First-principles data

Formula & Symmetry & Functional & Result \\
\hline
ordered Cd0.5Zn0.5S & P3m1 & r2SCAN meta-GGA & DOS effective mass md* of the conduction band 0.18 m_e; effective conduction band density of states (300 K) 1.9e+18 per cm³; energy separation to the next conduction band 1.48 eV; effective mass of a hole (m*h) 1.2 m_e; valence-band density-of-states effective mass 1.9 m_e; 300 K effective density of valence-band states NV 6.5e+19 per cm³ \\
thiospinel iron indium sulfide & - & r2SCAN meta-GGA & E_f -0.69 eV per atom \\
CoRhAs & Pnma & r2SCAN meta-GGA & per-atom electron population of the occupied As(4p) states 3.5; occupied As 4p band center relative to the Fermi level -5.61 eV \\
As1 Mn1 Ti1 & Pnma & r2SCAN meta-GGA & E_f -0.76 eV per atom \\